Simulation summary

copper manganese oxide (CuMn2O3) [Cm, #8] by r²SCAN+U => energy gain ΔE of the spin-spiral (SS) state vs. the lowest collinear state 2.4 meV per magnetic atom, spin rotation per unit length along the spiral propagation direction 503 ° per nm, modulation period of the spiral spin structure 7 Å, angle away from parallel or antiparallel alignment for the spiral's nearest rotating spins 31 °
strontium manganese tungsten oxide (SrMnWO6) [F-43m, #216] by r²SCAN+U => density ρ 6.43 g/cc, energy relative to competing phases 158 meV/atom
Mg3SeO6 [R-3, #148] by HSE06 hybrid DFT => calculated band-gap energy 4.6 eV
LaBiZnO4 [Pc] by r²SCAN+rVV10 => formation energy -2.2 eV per atom